DFT results

Calculations on carbon-site boron (B_C) (next to 3 Nb and 3 Ta) in hafnium tantalum niobium carbide HfTa2Nb2C5 (Cm) (1 out of 15) with DFT (PBE) yield a density of states N(E) averaged over approximately EF ± 0.4 eV of 0.305 states/eV per atom. With rev-vdW-DF2, we obtain for a neutral Al vacancy (next to 8 Al, 2 Mo and 2 Ti) in TiMoAl6 (C2/m) (24-atom cell) a density of states N(E) averaged over approximately EF ± 0.4 eV of 0.408 states/eV per atom. Calculations on tin-site indium (In_Sn) in yttrium aluminum tin silicide Y2Al3SnSi (Cm) (1 out of 4) with DFT (PBEsol) yield a density of states N(E) averaged over approximately EF ± 0.4 eV of 0.326 states/eV per atom. With PBE0@PBE, we obtain for a neutral oxygen monovacancy (V_O) (site 4 of 4) in magnesium zinc oxide Mg5ZnO6 (Cmmm) (supercell size: 24 atoms) a theoretical largest gap near EF of 3.293 eV and a theoretical gap between the highest occupied and lowest unoccupied levels of 3.293 eV. Calculations on Na4Bi3SbSe8 (R-3m) with DFT (PBE) yield a D_calc of 5.623 g/cm^3, an average nearest-neighbor distance ⟨dNN⟩ of 2.972 Å, a length of lattice vector a of 8.523 Å, a cell parameter along the c axis of 20.73 Å, an average bond length from Bi to its 6 closest atoms of 2.975 Å and an average bond length from Sb to its 6 closest atoms of 2.926 Å. Calculations on NiCoGeSi (P2_1/m) with MACE-MPA-0 (machine-learned potential) yield a GH of 71.59 GPa, a Young's modulus E in the Hill approximation of 187.2 GPa, a Poisson's ratio (Hill) of 0.307, a speed of sound (longitudinal, polycrystalline) of 5.999 km/s, an aggregate shear-wave velocity VS of 3.163 km/s and a Debye characteristic temperature from elastic data of 451.7 K. With rSCAN, we obtain for the (10-10) surface of Pt2Al3 (P-3m1) (3.6 Å film) a theoretical band gap Eg of 0.00 eV. With PET-OMat-S (machine-learned potential), we obtain for a neutral copper-on-lithium antisite (Cu_Li) in lithium copper gallium sulfide LiCuGa2S4 (I-42m) (pure-element reservoirs, 32-atom supercell) a ΔEf of 1.79 eV. Calculations on the (110) surface of monoclinic NaOH (P21/m) (9.4 Å film) with DFT-LDA yield a theoretical band gap Eg of 2.83 eV. With DFT-LDA, we obtain for a neutral zinc-on-mercury antisite (Zn_Hg) in Zn3HgSe2Te2 (Pmm2) (pure-element reservoirs, 32-atom supercell) (remark: doubtful: it includes the strain energy of another functional's geometry) a ΔEf of -0.50 eV. Calculations on the cobalt nickel silicide CoNi3Si8 (Pmmm) with DFT (PBEsol) yield a length of lattice vector a of 3.793 Å, a b of 5.340 Å and a cell parameter along the c axis of 7.583 Å. Calculations on tetragonal diplatinum silicide with r²SCAN+D3(BJ)-ATM yield a theoretical band gap Eg of 0.00 eV. Calculations on the hafnium titanium silicide Hf3Ti5Si8 (Pm) with DFT (PBE) yield a density of states N(E) averaged over approximately EF ± 0.4 eV of 0.360 states/eV per atom. Calculations on the (110) surface plane of tantalum niobium carbide TaNbC2 (P4/mmm) (8.9 Å thick film) with r2SCAN meta-GGA (remark: doubtful: it includes the strain energy of another functional's geometry) yield a specific surface energy of 1.56 J/m². With r2SCAN meta-GGA, we obtain for Ti (Im-3m) a theoretical band gap Eg of 0.00 eV. When Ti (Im-3m) is measured, the band gap is 0 eV (β (bcc), metallic, no gap). Calculations on the zirconium titanium platinum silicide ZrTiPt2Si2 (Pmn2_1) with PET-OMat-S (machine-learned potential) yield a GH of 90.01 GPa, a Young's modulus E in the Hill approximation of 232.2 GPa, a Poisson's ratio (Hill) of 0.290, a speed of sound (longitudinal, polycrystalline) of 5.441 km/s, an aggregate shear-wave velocity VS of 2.961 km/s and a Debye characteristic temperature from elastic data of 392.1 K.